Crystal & Case & Functional & Remark & log10 of the fractional coverage of physisorbed or chemisorbed intact molecules in equilibrium with the gas at 250 °C, not counting reactions \\
\hline
amorphous SiO2 with 4.1 OH per nm² & bis(cyclopentadienyl)ruthenium adsorbed on a full inhibitor layer of bis(dimethylamino)dimethylsilane (bound by SiMe2(NMe2)2 + H* → SiC4H12N* + C2H7N; 2.1 per nm²), 1.45 nm² cell, gas at 10 Pa & transition-state theory on optB88-vdW//r2SCAN+rVV10 & not checked against measurements; one patch of a glass that a learned potential made; the slab has a lower form; with estimated vibrations & -3.7 \\
non-crystalline Si$_{3}$N$_{4}$ with 4.3 surface NH$_{2}$ and 4.3 surface NH per square nanometer & bis(cyclopentadienyl)cobalt adsorbed, 1.16 nm² cell, gas at 10 Pa & transition-state theory on HSE06-D3(BJ)//r2SCAN+rVV10 & not checked against measurements; one patch of a glass that a learned potential made; the slab has a lower form & -6.1 \\